Within r²SCAN, PtBa2F6 (Cmce, orthorhombic) is found to have a nearest neighbours (Pt–F) of 1.98 Å and a nearest neighbours (Ba–F) of 2.65 Å. Sn4AuSe2S (P2/m, monoclinic) was studied in r2SCAN+rVV10, where its formation energy equals -0.33 eV/atom. ZnRh2Se4 (Fd-3m) was studied in HSE06, where its calculated band gap equals 1.33 eV. InRuO4 (P2/c) was studied in r²SCAN, where its shear modulus equals 75.3 GPa, its Young's modulus equals 199 GPa, its Poisson ratio equals 0.32, its density equals 6.65 g/cm³, its hydrostatic bulk modulus equals 187 GPa and its universal anisotropy index equals 0.44. Within r²SCAN, ZnCaCs2F6 (P-3m1, trigonal) is found to have an energy above hull of 84 meV/atom, a cohesive energy of 4.21 eV/atom and a density of 3.99 g/cm³. Within r2SCAN+U, Pu3CrRb2O12 (C2/m, monoclinic) is found to have a mean Bader charge (Rb) of 0.92 e, a mean Bader charge (Cr) of 1.98 e, a mean Bader charge (Pu) of 2.72 e and a mean Bader charge (O) of -1.00 e. Within r2SCAN+rVV10, Rb5Cl2F3 (C2/m) is found to have an energy above hull of 25 meV/atom, a cohesive energy of 3.58 eV/atom and a density of 3.38 g/cm³. Within r2SCAN+U shifted to the HSE06 gap, Os2NiSr3O9 (P-3m1, trigonal) is found to have a calculated onset above band gap of 0.03 eV, an onset of direct absorption at 10 per μm of 2.53 eV, a direct absorption at 589 nm of 0.00 per μm and an efficiency of an ideal solar cell 0.5 μm thick by direct absorption of 13.6 %. Within r²SCAN, Ga3Ti10As3 (P-62m, hexagonal) is found to have a plasma frequency of 2.22 eV, a rms Fermi velocity of 2.37 ×10⁵ m/s, a resistivity times mean free path of 25.2 ×10⁻¹⁶ Ω m², a lowest plasma frequency of 1.90 eV, a highest plasma frequency of 2.76 eV and a resistivity times mean free path along best axis of 17.4 ×10⁻¹⁶ Ω m². FrAgCu2Se2 (C2/m) was studied in r2SCAN+rVV10, where its mean electron effective mass equals 0.52 m_e. Ir2Ba2As2N (P-1, triclinic) was studied in r²SCAN, where its mean Bader charge (Ba) equals 1.30 e, its mean Bader charge (Ir) equals -0.28 e, its mean Bader charge (As) equals -0.44 e and its mean Bader charge (N) equals -1.15 e. Within r²SCAN, MnTiB (P-62m, hexagonal) is found to have a wavelength (dip in reflectance) of 530 nm and a reflectance (dip in reflectance) of 46 %. VAl2ZnO6 (C2/c, monoclinic) was studied in r2SCAN+U, where its other spins edge below the valence band top equals 1.38 eV and its other spins edge above the conduction band bottom equals 0.77 eV. AuAg2RhBa8 (P2/m, monoclinic) was studied in r²SCAN, where its states at the Fermi level equals 0.67 per eV per atom. Within HSE06, Sn2CrBa3O9 (C2/m, monoclinic) is found to have a sizes of the largest moments within atomic spheres (Cr) of 1.73 μB. Within r2SCAN+rVV10, PuPdRbS3 (P21/m, monoclinic) is found to have a volume of 26.2 Å³/atom.